DFT results

According to ωB97X-D3(BJ), the gas-phase oxidative addition Rh(MeCp) + Si2H6 → Rh(MeCp)(SiH3)2 has a Hirshfeld charge on the Rh in the first reactant of 0.23 e, a Si-Si distance (reacting bond in the second reactant) of 2.33 Å, a Si-Si Mayer bond order (reacting bond in the second reactant) of 0.95 and a Hirshfeld charge on the Si at the reaction site in the second reactant of 0.2 e.